With r2SCAN and r2SCAN+rVV10, we obtain for MgSb2F12 [C2] an electronic permittivity of 2.12, an ionic permittivity of 2.31, a refractive index of 1.46, a birefringence of 0.008, a reflectance below the gap of 0.035 and an electronic polarisability of 12.3 Å³ per formula unit.